Task: estimate the MGGAC result for C substituting for Si in high-pressure clinoenstatite (MgSiO3) (dopant: C, 25%).
Answer: calculated max. energy gap near EF 5.642 eV and calculated HOMO-LUMO energy gap ΔEHL 5.642 eV
Measurements on undoped MgSiO3 (enstatite, Pbca) find a band gap of 8.8 eV (300 K, normal-incidence specular reflectance).

Q: What does MS0 give for Pb substituting for Ag (site 1 of 3) in Pd2Ag5 in C2/m (1 in 20)?
A: The electronic DOS in a window of about ±0.4 eV centered on the Fermi energy is 0.309 states/eV per atom.

Q: What does PBEsol+U+SOC give for the (11-20) surface of LiCrSe2 in R-3m (7.3 Å film) (remark: doubtful: it includes the strain energy of another functional's geometry)?
A: The surface energy is 0.8 J/m2.

Q: What does DFT (r2SCAN) give for a (100)-oriented surface of AuRbS2 in Cmcm (14.2-Å-thick slab)?
A: The electron affinity is 3.8 eV.

Task: estimate the DFT-LDA result for a neutral Ag vacancy defect in AgCsSiAs2 in C2/m (30-atom simulation cell) (remark: doubtful).
Answer: total spin moment ms of the cell 0.002 Bohr magnetons and largest single-site spin moment (m_max) 0.000 Bohr magnetons

Q: What does HISS give for a (100)-oriented surface of AlAg8 in I4/mmm (4.3-Å-thick slab) (remark: doubtful)?
A: The work function φ is 4.1 eV.

Task: estimate the DFT (r2SCAN) result for a (010)-oriented surface of Ag2AuPt in C2/m (7.1-Å-thick slab) (remark: doubtful).
Answer: electronic DOS in a window of about ±0.2 eV centered on the Fermi energy 0.347 states/eV per atom

Task: estimate the MACE-MPA-0 (machine-learned potential) result for Ti6CBi2 in I4/mmm (remark: doubtful: it relaxed to a cell whose proportions differ from the given one's by over 8%).
Answer: lowest optical-branch frequency at the BZ center (negative for an imaginary mode) 48.48 cm⁻¹

Q: What does HISS give for CaMg6Y2 in P-31m?
A: The electronic DOS in a window of about ±0.4 eV centered on the Fermi energy is 0.643 states/eV per atom.

Task: estimate the hybrid DFT (HSE06) result for Si substituting for P in beta-SrGeP2O8 (1/8 substitution).
Answer: unit-cell parameter a 7.966 angstrom, unit cell dimension b 5.118 angstrom, lattice parameter c 7.328 angstrom, avg. dopant–NN distance (4 neighbors) 1.620 angstrom and relative change in mean atomic volume 0.662 %

Q: What does r2SCAN+D3(BJ)-ATM give for a (001)-oriented surface of CdK2GeSe4 in I-42m (16.9-Å-thick slab)?
A: The electron affinity is 5.4 eV.

Task: estimate the vdW-DF-C09 result for a (0001)-oriented surface of Cr3N2 in R-3c (4.7-Å-thick slab) (remark: doubtful: it includes the strain energy of another functional's geometry).
Answer: surface energy 2.5 J/m2